{"compound": "AgCu3InBi", "space_group": "P-6m2, No. 187", "method": "PET-OMat-S (machine-learned potential)", "volume [Å³/atom]": 18.5}
{"compound": "LaCrGe2", "space_group": "Cmcm, No. 63", "method": "PBE", "volume [Å³/atom]": 21.8}